Computed values

Q: What does G0W0@ωB97X-D3(BJ)//ωB97X-D3(BJ) give for gaseous CH2F (name: fluoromethyl radical) (remark: not checked against measurements)?
A: The IE of occupied level 1, numbered from the top with degenerate levels merged is 9.5 eV, the IE of occupied level 2, numbered from the top with degenerate levels merged is 14.2 eV, the IE of occupied level 3, numbered from the top with degenerate levels merged is 16.1 eV, the IE of occupied level 4, numbered from the top with degenerate levels merged is 17.1 eV, the IE of occupied level 5, numbered from the top with degenerate levels merged is 17.8 eV and the IE of occupied level 6, numbered from the top with degenerate levels merged is 18.2 eV.

Q: What does G0W0@ωB97X-D3(BJ)//ωB97X-D3(BJ) give for gaseous PtMe (name: methylplatinum) (remark: not checked against measurements)?
A: The IE of occupied level 1, numbered from the top with degenerate levels merged is 8.5 eV, the IE of occupied level 2, numbered from the top with degenerate levels merged is 8.7 eV, the IE of occupied level 3, numbered from the top with degenerate levels merged is 9.0 eV, the IE of occupied level 4, numbered from the top with degenerate levels merged is 9.2 eV, the IE of occupied level 5, numbered from the top with degenerate levels merged is 11.6 eV and the IE of occupied level 6, numbered from the top with degenerate levels merged is 11.9 eV.